| Crystal | Space group | System | Theory | Remark | Result |
|---|---|---|---|---|---|
| 4H-carborundum | - | C–As complex (Cᵢ–As_Si), 4H polytype, charge 0, spin 1/2, on the hexagonal site of Si, about Cs symmetry, nucleus: C with 4 Si at 1.85 to 1.89 Å, 3.72 Å from the atom with the most spin, mean of 2 alike | DD-PBE0 on HSE06 geometries | - | ¹³C Fermi contact term a 25.0 MHz; b(¹³C) (where A∥ = a + 2b) 2.33 MHz; net unpaired spin inside the atomic Voronoi polyhedron 0.024 electrons |
| diamond (carbon) | - | interstitial H, charge 0, spin 1/2, about D3d symmetry, nucleus: C with 4 C at 1.52 to 1.55 Å, 2.29 Å from the atom with the most spin, mean of 6 alike | DFT-HSE06 | - | ¹³C Fermi contact term a 19.5 MHz; b(¹³C) (where A∥ = a + 2b) 1.72 MHz; net unpaired spin inside the atomic Voronoi polyhedron 0.016 electrons; atomic s spin population ρ_s (PAW sphere) 0.003 electrons; p-projected spin magnetization within the atom's PAW sphere 0.007 electrons |
| monoclinic HfZrO₄ (hafnium zirconate) | Pc, #7 | vacancy–C complex (Vac_O–C_O), polar orthorhombic phase, Hf and Zr in alternate (001) planes, charge -1, spin 1/2, on the O site with 1 Hf and 2 Zr at a mean 2.11 Å and the O site with 2 Hf and 2 Zr at a mean 2.19 Å, about C1 symmetry, nucleus: C with 2 Zr at 2.08 to 2.18 Å and 2 Hf at 2.12 to 2.15 Å, part of the defect, 4.43 Å from the atom with the most spin | DFT-HSE06 | this charge is never the stable one | ¹³C Fermi contact term a 7.55 MHz; b(¹³C) (where A∥ = a + 2b) 4.75 MHz; net unpaired spin inside the atomic Voronoi polyhedron 0.061 electrons; atomic s spin population ρ_s (PAW sphere) 0.002 electrons; p-projected spin magnetization within the atom's PAW sphere 0.021 electrons |
| beta-gallium sesquioxide | - | F–C complex (F_O–C_O), charge 0, spin 1/2, on the O site with 3 Ga at a mean 1.91 Å and the O site with 3 Ga at a mean 1.87 Å, about C1 symmetry, nucleus: C with 3 Ga at 1.87 to 1.89 Å, part of the defect and with the most spin | DFT-HSE06 | this charge is never the stable one | ¹³C Fermi contact term a 79.5 MHz; b(¹³C) (where A∥ = a + 2b) 70.5 MHz; net unpaired spin inside the atomic Voronoi polyhedron 0.814 electrons; atomic s spin population ρ_s (PAW sphere) 0.025 electrons; p-projected spin magnetization within the atom's PAW sphere 0.398 electrons |
| w-aluminium nitride | - | H–C complex (Hᵢ–C_N), charge -1, spin 1/2, about Cs symmetry, nucleus: C with 1 H at 1.76 Å and 4 Al at 1.91 to 1.96 Å, part of the defect, 1.76 Å from the atom with the most spin | DD-PBE0 on HSE06 geometries | this charge is never the stable one | ¹³C Fermi contact term a 108 MHz; b(¹³C) (where A∥ = a + 2b) 22.8 MHz; net unpaired spin inside the atomic Voronoi polyhedron 0.243 electrons |